r2SCAN gives a neutral Li interstitial in SrBiO3 (R3) (30-atom cell) a largest shift of a host atom of 0.524 Å.
PBEsol gives an As dopant on a Sb site (site 1 of 2) in Sc8BiSb5 (I-4) (1 in 10) a density of states within about 0.4 eV of the Fermi level of 0.937 states/eV per atom.